{"formula": "Fe4GaMn", "sg": "P3m1", "xc": "r2SCAN meta-GGA", "largest atomic magnetic moment [μB]": 2.65, "net magnetization [T]": 2.00, "modulus of the electron spin polarization P(EF) [%]": 4, "E(lowest non-FM order) − E(FM) [meV per magnetic atom]": 40}
{"formula": "GePt7Rh16", "sg": "Cm", "case": "(11-1) surface plane", "xc": "r2SCAN meta-GGA", "surface energy σ [J m⁻²]": 2.31}